Computed values

When the reaction Ru(acac)2(CO)2 → Ru(acac)2(CO)* + CO (Ru(acac)2(CO)2 = bis(acetylacetonato)dicarbonylruthenium) at a full inhibitor layer of (dimethylamino)trimethylsilane (bound by SiMe3(NMe2) + H* → SiC3H9* + C2H7N; 0.7 per nm²) on methylated amorphous SiO2 with 2.8 Si-CH3/nm² and 1.4 OH/nm² (model of SiOCH) (1.45 nm² supercell) is calculated with r2SCAN+rVV10 (remark: one patch of a glass that a learned potential made; the slab may have a lower form), the Bader charge of the reacting O atom at the transition state is -1.68 e, the Bader charge of the reacting Ru atom at the transition state is 1.38 e and the Bader charge of the reacting C atom at the transition state is 1.21 e.

When the reaction O-H* + Ru(EtCp)2 → O-Ru(EtCp)* + EtCpH (Ru(EtCp)2 = bis(ethylcyclopentadienyl)ruthenium) at a full inhibitor layer of bis(dimethylamino)dimethylsilane (bound by SiMe2(NMe2)2 + H* → SiC4H12N* + C2H7N; 1.8 per nm²) on a-Al2O3 with an OH site density of 7.2 sites/nm² (1.11 nm² supercell) is calculated with r2SCAN+rVV10 (remark: one patch of a glass that a learned potential made; the slab has a lower form), the Bader charge of the reacting O atom at the transition state is -1.39 e, the Bader charge of the reacting H atom at the transition state is 0.38 e, the Bader charge of the reacting Ru atom at the transition state is 0.84 e and the Bader charge of the reacting C atom at the transition state is -0.17 e.